{"compound": "an SnS-type monolayer of SiGeSeTe (Si and Te above, Ge and Se below)", "system": "relaxed from a polar start", "method": "r²SCAN+rVV10", "remark": "not checked against measurements; another form is lower than the polar one", "lattice parameter (armchair) [Å]": 4.369, "a_zigzag [Å]": 3.969, "height difference h between the uppermost and lowermost atomic planes [Å]": 2.68, "ferroelectric displacement of the metal atoms in the armchair direction [Å]": 0.418, "ΔV (vacuum above minus vacuum below) [V]": -0.180}